Calculated properties

monoclinic K3As11 in #5 | r2SCAN | magnetic moment: 0.00 μB per atom
rhombohedral Mg6Al2B6O5 in #166 | PBE | magnetic moment: 0.00 μB per atom
Sr2Cu3Au in P6/mmm | r2SCAN | magnetic moment: 0.00 μB per atom
tetragonal PbI2 in #122 | r2SCAN+rVV10 | magnetic moment: 0.00 μB per atom
Gd2S3-type Y2O3 in Pnma | r2SCAN | magnetic moment: 0.00 μB per atom
anti-K2NiF4-type Sr4Sb2O | PBE | magnetic moment: 0.00 μB per atom
Sr2BC2N2(CN) in Cmc21 | r2SCAN | magnetic moment: 0.00 μB per atom
cubic Cs2NaAlF6 in #225 | r2SCAN0 | magnetic moment: 0.00 μB per atom